{"formula": "bare molybdenum(110)", "case": "reaction Ta(NtBu)(NMe2)3 → Ta(NtBu)(NMe2)2* + NMe2* (Ta(NtBu)(NMe2)3 = (tert-butylimido)tris(dimethylamido)tantalum) at a full inhibitor layer of aniline (bound by aniline → C6H6N* + ½ H2; 2.6 per nm²), less one molecule per cell,, 1.54 nm² cell, gas at 10 Pa", "xc": "transition-state theory on rev-vdW-DF2//r2SCAN+rVV10", "remark": "not checked against measurements; from a constrained structure, not a true saddle; with estimated vibrations", "log10 of the reverse rate constant in s⁻¹ (250 °C)": 3.4}
{"formula": "hydroxylated ZrO2(-111) in the monoclinic phase, with 4.5 bridging OH/nm²", "case": "reaction [C2H5O]* + Ru(tmm)(CO)3 → [C2H5O]Ru(tmm)(CO)2* + CO (Ru(tmm)(CO)3 = tricarbonyl(trimethylenemethane)ruthenium) at a full inhibitor layer of ethanol (bound by EtOH + OH* → C2H5O* + H2O; 4.5 per nm²), 1.33 nm² cell", "xc": "optB88-vdW//r2SCAN+rVV10", "remark": "not checked against measurements", "reaction energy (from the separated reactants to the adsorbed products) [eV]": 1.28, "reaction energy (from the separated reactants to the separated products) [eV]": 1.31}
{"formula": "TiN (100), bare", "case": "reaction [C5H7O2]* + Mo(CO)6 → [C5H7O2]Mo(CO)5* + CO at a full inhibitor layer of acetylacetone (enol) (bound by Hacac → C5H7O2* + ½ H2; 3.4 per nm²), less one molecule per cell,, 1.78 nm² cell, gas at 10 Pa", "xc": "transition-state theory on rev-vdW-DF2//r2SCAN+rVV10", "remark": "not checked against measurements; from a constrained structure, not a true saddle; the final products' energy is unknown; with estimated vibrations", "log10 of the net rate per site in s⁻¹, ignoring competing reactions (150 °C)": -27.7, "log10 of the net rate per site in s⁻¹, ignoring competing reactions (250 °C)": -22.8, "log10 of the net rate per site in s⁻¹, ignoring competing reactions (350 °C)": -19.4}
{"formula": "hydroxylated rutile SnO2(110), with 4.7 terminal OH and 4.7 bridging OH per nm²", "case": "reaction O-H* + MoCl5 → O-MoCl4* + HCl, 1.29 nm² cell, gas at 10 Pa", "xc": "transition-state theory on HSE06-D3(BJ)//r2SCAN+rVV10", "remark": "r2SCAN+rVV10 missed its lab check on sticking probabilities; includes a surface proton's move; other bonds change too; sensitive to the slab's thickness; the saddle may be that of another motion", "log10 of the net rate per site in s⁻¹, ignoring competing reactions (150 °C)": 4.1, "log10 of the net rate per site in s⁻¹, ignoring competing reactions (250 °C)": 4.1, "log10 of the net rate per site in s⁻¹, ignoring competing reactions (350 °C)": 4.1, "log10 of the net rate per site in s⁻¹, ignoring competing reactions (450 °C)": 4.1}
{"formula": "bare tungsten(110)", "case": "(cyclopentadienyl)trimethoxohafnium adsorbed on a full inhibitor layer of aniline (bound by aniline → C6H6N* + ½ H2; 2.7 per nm²), 1.48 nm² cell", "xc": "rev-vdW-DF2//r2SCAN+rVV10", "remark": "not checked against measurements", "molecular adsorption energy (negative if bound) [eV]": -0.76}
{"formula": "disordered RuO2 layer on Ru(0001), with 3.8 OH per nm² (a model of ruthenium's native oxide), carrying the product of O-H* + MoO2Br2 → O-MoO2Br* + HBr", "case": "reaction MoO2Br* + H2 → MoHOBr(OH)*, 1.57 nm² cell", "xc": "r2SCAN+rVV10", "remark": "one patch of a glass that a learned potential made", "H-O distance at the transition state (a bond that the reaction forms) [Å]": 1.24, "Mo-H distance at the transition state (a bond that the reaction forms) [Å]": 1.92, "H-H distance at the transition state (a bond that the reaction breaks) [Å]": 1.04, "lower bound on the transition state's imaginary frequency [cm-1]": 1469}
{"formula": "bare Cu(111)", "case": "reaction Ru(tmm)(CO)3 → Ru(tmm)(CO)2* + CO* (Ru(tmm)(CO)3 = tricarbonyl(trimethylenemethane)ruthenium) at a full inhibitor layer of 1-hexene (bound by BuCHCH2 → C6H11* + ½ H2; 2.7 per nm²), 1.48 nm² cell", "xc": "rev-vdW-DF2//r2SCAN+rVV10", "remark": "not checked against measurements; the inhibitors move aside, over an unknown barrier; the top may be a constrained point on the way into the layer", "transition-state energy (relative to the separated reactants) [eV]": 0.48, "shift of the transition-state energy by the inhibitor (inhibited less uninhibited surface, each at its best site) [eV]": 0.52}
{"formula": "OH-terminated wz-CoO(0001), 5.7 bridge-bonded OH per nm², a model for cobalt's native oxide", "case": "reaction C4H12NOSi* + H* → C4H13NOSi at a full inhibitor layer of bis(dimethylamino)dimethylsilane (bound by SiMe2(NMe2)2 + H* → SiC4H12N* + C2H7N; 2.8 per nm²), 1.40 nm² cell", "xc": "transition-state theory on optB88-vdW//r2SCAN+rVV10", "remark": "r2SCAN+rVV10 missed its lab check on layers' densities and losses; this method nearly closes the oxide's gap", "Arrhenius activation energy of desorption of the gaseous product (250 °C) [eV]": 0.96, "log10 of the rate constant of desorption of the gaseous product in s⁻¹ (250 °C)": 10.1}